Computed values

α-molybdenum diboride (space group P6/mmm) (uniaxial strain ε = -1% along [1-100]) was studied in HSE06, where its electronic density of states near the Fermi level (within about 0.2 eV) equals 0.395 states/eV per atom, its average electron speed at the Fermi level equals 7.844 10⁵ m/s, its E_strain equals 1.503 meV per atom and its tension-positive uniaxial stress equals -5.564 GPa. O8 Se3 Te1 (space group C2) was studied in PBEsol, where its formation energy equals -0.85 eV/atom.